Simulation summary

| formula | space group | functional | remark | effective mass of electrons [m0] |
|---|---|---|---|---|
| Ca$_2$TiO$_4$ | No. 139 | r²SCAN | doubtful | 0.62 |
| BaSr$_3$O$_3$ | No. 44 | GGA-PBEsol | doubtful: the gap is so narrow that the bands may be inverted | 0.25 |